Calculated properties

| compound | system | functional | remark | ¹¹⁵In nuclear quadrupole coupling constant (C_Q) [MHz] |
|---|---|---|---|---|
| In-Ga-Zn oxide (amorphous, 4:1:1 metal atomic ratio) | In atom (bonded to 5 O; to 6 O without the defect; 2.46 Å from the defect) at an O vacancy (charge 0; the missing O was bonded to 2 In and 1 Ga; nearest metals Ga at 1.6 Å, In at 1.8 Å, In at 2.5 Å, In at 3.3 Å and In at 3.5 Å) | LAK on r²SCAN geometries | such values missed their lab check, which had only other elements; a learned potential made the glass | 312 |
| amorphous indium-zinc oxide (2:1 In:Zn) | In atom (bonded to 5 O; 3.93 Å from the defect) at an O vacancy (charge +2; the missing O was bonded to 3 In and 1 Zn; nearest metals Zn at 2.0 Å, In at 2.4 Å, In at 2.5 Å, In at 2.6 Å and In at 3.3 Å) | HSE06 on r²SCAN geometries | such values missed their lab check, which had only other elements; a learned potential made the glass | 226 |